rSCAN run on InAlN₂ in P3m1, #156 finished: volume = 12.9 Å³ per atom
PET-OMat-S+D3(BJ) (machine-learned potential) run on Te₄Sb₃AsSe₂ in Cm, #8 finished: volume = 28.8 Å³ per atom
r²SCAN run on Ti₃SiC in Pm-3m, #221 finished: volume = 13.9 Å³ per atom
r²SCAN run on MgZnSe₂ in Pna2₁, #33 finished: volume = 24.5 Å³ per atom
HSE run on SrCaS₄ in P2/c, #13 finished: volume = 24.9 Å³ per atom
MACE-MPA-0 (machine-learned potential) run on CdAl₄P₄Se in R3m, #160 finished: volume = 22.1 Å³ per atom
HSE run on InAl5AsSb5 in P3m1 finished: volume = 29.2 Å³ per atom
GFN1-xTB (tight binding) run on GeSi₂ in I-4m2, #119, -1.2% uniaxial strain along [001] finished: volume = 22.7 Å³ per atom